First-principles data

- SrCa3Y2Hf8Zn3Te6 (space group No. 139): DFT (PBEsol) computed VBM–CBM gap 0.00 eV
- WMo2BC (space group Cmcm), no spin: DFT (r2SCAN) computed VBM–CBM gap 0.00 eV
- ZnInAsTe (space group No. 31): DD-r²SCANH with spin-orbit coupling computed VBM–CBM gap 1.17 eV
- lead-tin yellow type I (Pb2SnO4) (space group No. 135): DD-r²SCANH with spin-orbit coupling computed VBM–CBM gap 3.84 eV
- InVI3 (space group Cmcm): r²SCAN+U computed VBM–CBM gap 2.37 eV
- La2Pt2O7 (space group No. 227): hybrid DFT (HSE06) computed VBM–CBM gap 2.50 eV
- Hg6SnAs2S2F6 (space group No. 156): DFT (r2SCAN) computed VBM–CBM gap 2.48 eV
- zinc blende ScP: HSE06+D3 computed VBM–CBM gap 2.38 eV; vs observed: ScP (Fm-3m): band gap = 1.1 eV (p to d gap)